DFT results

- Pt2PdNi3 (P3m1): EAM (force field) lowest optical phonon at the zone centre (negative if imaginary) 46.04 cm⁻¹
- YTi2Ir2 (I4/mmm): DFT (PBEsol) lowest optical phonon at the zone centre (negative if imaginary) 99.32 cm⁻¹